Computed values

ωB97X-D3(BJ) predicts that gaseous ScCl3(PMe3) (name: trichloro(trimethylphosphine)scandium) has a center-to-ligand Sc-Cl separation of 2.305 angstrom, a Sc–P separation of 2.606 angstrom, a smallest Cl–Sc–Cl valence angle of 119 °, a maximum Cl–Sc–Cl valence angle of 120 °, a smallest chlorine–scandium–phosphorus angle of 94 ° and a largest angle subtended at Sc by Cl and P of 95 °.